| Crystal | Case | Theory | Remark | Relative TS energy ΔETS (w.r.t. the gas-phase reactant and guest-free glass) [eV] | Reaction barrier measured from the molecule's most stable state beside the bond [eV] |
|---|---|---|---|---|---|
| vitreous WO3 | reaction W-O + H2 → W-H + H-O of one molecule with one W-O bond, at one 1.7 Å bond picked for a low product, with the attacked W bonded to 4 O, and the leaving O to 1 W | rev-vdW-DF2 on r2SCAN+rVV10 geometries | barely checked against measurements; a learned potential made the glass; its cells are open ones, with large voids; probably about 0.2 eV too low, to judge by coupled cluster on molecules; the search is unsure in glasses with a metal; reducing the cations instead may be far more favourable; the attacked bond doesn't fully break | 1.36 | 1.41 |